| crystal | case | theory | remark | result |
|---|---|---|---|---|
| amorphous SiO₂ with 4.1 OH/nm² | Mo(C6H6)2 adsorbed on a full inhibitor layer of bis(dimethylamino)dimethylsilane (bound by SiMe2(NMe2)2 + H* → SiC4H12N* + C2H7N; 2.1 per nm²), less one molecule per cell,, 1.45 nm² of surface per supercell | transition-state theory on rev-vdW-DF2//r²SCAN+rVV10 | not checked against measurements; a structure isn't fully relaxed; one patch of a glass that a learned potential made; the reference layer relaxed to a lower form; the slab has a lower form; with estimated vibrations | Arrhenius activation energy of molecular desorption at 250 °C 0.54 eV; lg(k_des/s⁻¹), molecular desorption, T = 150 °C 10.0; lg(k_des/s⁻¹), molecular desorption, T = 250 °C 11.2; lg(k_des/s⁻¹), molecular desorption, T = 350 °C 12.0 |
| pristine (100) surface of TiN | MoCl5 adsorbed on a full inhibitor layer of acetic acid (bound by AcOH → C2H3O2* + ½ H2; 5.6 per nm²), 1.78 nm² of surface per supercell | transition-state theory on optB88-vdW//r²SCAN+rVV10 | not checked against measurements; each molecule is taken to wait as the bound ion; the adsorbed precursor is ionized, so this holds only at about one per cell; with estimated vibrations | Arrhenius activation energy of molecular desorption at 400 °C 1.59 eV; lg(k_des/s⁻¹), molecular desorption, T = 250 °C 1.5; lg(k_des/s⁻¹), molecular desorption, T = 400 °C 5.0; lg(k_des/s⁻¹), molecular desorption, T = 550 °C 7.1 |